Fe3CoMnNi (P4mm), +2.4% shear strain between [001] and [110] | MEAM (force field) | total energy per atom referenced to zero strain 1.574 meV per atom | stress in shear 1.810 GPa
HfN2Zr (P-6m2), +3.6% axial strain along [0001] at fixed cross-section | PET-MAD-S 1.6 (machine-learned potential) | total energy per atom referenced to zero strain 24.01 meV per atom | uniaxial stress σ (positive in tension) 17.84 GPa
BaK2Si4 (Ima2), +2.4% axial strain along [010] at fixed cross-section | CHGNet 0.3.0 (machine-learned potential) (remark: doubtful: it relaxed to a cell whose proportions differ from the given one's by over 8%) | total energy per atom referenced to zero strain 1.239 meV per atom | uniaxial stress σ (positive in tension) 0.533 GPa
MnFe5Ni6 (P4/mmm), -3% biaxial strain in the (001) plane, other dimensions held | MACE-MPA-0 (machine-learned potential) | total energy per atom referenced to zero strain 23.40 meV per atom | average in-plane normal stress (+ tensile, − compressive) -11.83 GPa
tetradymite-type Sb2SeTe2, uniaxial strain ∥ [11-20]: -1.5% | PET-MAD-S 1.6+D3(BJ) (machine-learned potential) | total energy per atom referenced to zero strain 1.119 meV per atom | uniaxial stress σ (positive in tension) -0.769 GPa
N5Ti3V2 (Immm), uniaxial strain ∥ [100]: -0.5% | PET-MAD-S 1.6 (machine-learned potential) | total energy per atom referenced to zero strain 0.246 meV per atom | uniaxial stress σ (positive in tension) -1.710 GPa
Al3Ga4P7 (R3m), +2% biaxial strain parallel to (0001), zero out-of-plane strain | PET-OMat-S (machine-learned potential) | total energy per atom referenced to zero strain 9.862 meV per atom | average in-plane normal stress (+ tensile, − compressive) 3.620 GPa
V2MnCoAs2 (R3m), -1.5% biaxial strain in the (11-20) plane | PET-OMat-S (machine-learned potential) | total energy per atom referenced to zero strain 6.035 meV per atom | average in-plane normal stress (+ tensile, − compressive) -4.744 GPa
AuScSe2 (P3m1), +1.2% biaxial strain in the (11-20) plane | PBEsol | total energy per atom referenced to zero strain 0.643 meV per atom | average in-plane normal stress (+ tensile, − compressive) 0.424 GPa
příbramite (CuSbSe2) (Pnma), -1% biaxial strain in the (010) plane | PBE | total energy per atom referenced to zero strain 1.180 meV per atom | average in-plane normal stress (+ tensile, − compressive) -0.739 GPa
51R-SiC (R3m), +1.5% uniaxial strain along [0001], other dimensions held | Tersoff (force field) | total energy per atom referenced to zero strain 3.917 meV per atom | uniaxial stress σ (positive in tension) 8.199 GPa
FeNi2Pt (Pmm2), -3% isotropic strain within the (001) plane | EAM (force field) | total energy per atom referenced to zero strain 10.16 meV per atom | average in-plane normal stress (+ tensile, − compressive) -5.146 GPa